Calculated properties

| Compound | Space group | Method | Result |
|---|---|---|---|
| C3H10CdCl2O2S | Pna2_1, orthorhombic | r2SCAN+rVV10 | E_form -0.6 eV per atom |
| Fe4Pt5Cu | P4/mmm, tetragonal | DFT-r2SCAN | L* 82; CIELAB a* -2; CIELAB b* 0.00; CIE 1976 a,b chroma 2 |
| Ba2Ti6O11N2 | Cm, monoclinic | DFT-r2SCAN | second-order elastic constant C11 182 GPa; second-order elastic constant C12 111 GPa; second-order elastic constant C13 83.5 GPa; second-order elastic constant C22 309 GPa; second-order elastic constant C23 92.8 GPa; second-order elastic constant C33 278 GPa |
| Ba2SrZn2P4 | C2/m | r2SCAN+rVV10 | second-order elastic constant C46 11.6 GPa |